Formula	Symmetry	Case	Method	Remark	Result
BaPdZn2 intermetallic	R-3m	+3.6% (0001) biaxial strain, out-of-plane dimension fixed	r²SCAN	without LO-TO splitting	highest zone-center phonon frequency 137 cm⁻¹
ZnAu2Al intermetallic	P4/mmm	in the MgAu2Al lattice	rMS-RPBEl	-	density of states within about 0.2 eV of the Fermi level 0.242 states/eV per atom; mean Fermi velocity 12.69 10⁵ m/s
SSe5Sn3	P3m1	2 GPa	r2SCAN+D3(BJ)	-	lowest optical phonon at the zone centre (negative if imaginary) 25.47 cm⁻¹
In3AlP2As2	Amm2	+1% uniaxial strain along [001]	r²SCAN	-	calculated band gap 0.96 eV